DFT results

Q: What does RPBE give for C diffusion along the coincidence interface of Mo(001) with TiN(001) (periodic interface cell with 8:9 surface cells, 45° between the lattices, TiN strain -0.7% × -0.7%) (remark: the same calculation in r2SCAN missed its lab check; an idealized interface)?
A: The Ea along [010], with any defect formation energy included is 2.08 eV, the Ea along [-100], with any defect formation energy included is 2.08 eV, the activation energy difference relative to bulk diffusion, along the easiest direction is 0.84 eV and the Qgb,min − Q_bulk + E_seg is -1.21 eV.

Task: estimate the RPBE on rescaled rev-vdW-DF2 geometries result for the Al/Ru-terminated RuAl(110) surface covered by a layer of F atoms (5.3 × 10¹⁴ F atoms/cm²) (remark: the same calculation in rev-vdW-DF2 missed its lab check on pure metals).
Answer: average binding energy per F with μ_F = E(HF, g) − ½ E(H2, g), negative if exothermic -0.69 eV